{"compound": "Si: the Si(001) surface with 1 C, 2 Si and 2 H added, structure a0c83e", "method": "PBEsol", "energy change from the start [eV]": -3.03}
{"compound": "MgO: MgO with 1 B, 1 C and 1 H added, and 1 O removed, in charge state +2, structure c56a12", "method": "PBEsol", "energy change from the start [eV]": -2.12}
{"compound": "MoS2: monolayer MoS2 with 4 O added, structure 552b88", "method": "PBEsol", "energy change from the start [eV]": 0.87}
{"compound": "SiC: 4H-SiC with 1 N and 1 H added, structure eb4257", "method": "PBEsol", "energy change from the start [eV]": -2.23}
{"compound": "SiO2: α-quartz with 1 N and 1 O added, structure d92c02", "method": "DFT (r2SCAN)", "energy change from the start [eV]": -4.55}
{"compound": "ZrO2: monoclinic ZrO2 with 1 H added, in charge state +1, structure fd11f9", "method": "PBEsol", "energy change from the start [eV]": -0.54}
{"compound": "BN: monolayer hexagonal BN with 3 Si added, structure adcbe6", "method": "PBEsol", "energy change from the start [eV]": -0.88}
{"compound": "GaN: GaN with 1 C, 1 Si and 2 H added, and 1 Ga removed, in charge state +2, structure f59906", "method": "DFT (r2SCAN)", "energy change from the start [eV]": -4.56}
{"compound": "Cu: the Cu(111) surface with 1 Cl, 2 Cu and 1 S added, structure 852e5e", "method": "PBEsol", "energy change from the start [eV]": -0.15}
{"compound": "HfO2: monoclinic HfO2 with 2 C and 1 N added, and 1 O removed, in charge state +1, structure 159c12", "method": "PBEsol", "energy change from the start [eV]": 0.42}
{"compound": "Al2O3: α-Al2O3 with 1 C and 1 N added, and 1 Al and 2 O removed, structure 06fa72", "method": "DFT (r2SCAN)", "energy change from the start [eV]": -1.37}
{"compound": "WS2: monolayer WS2 with 3 S removed, structure 701ef2", "method": "PBEsol", "energy change from the start [eV]": 2.01}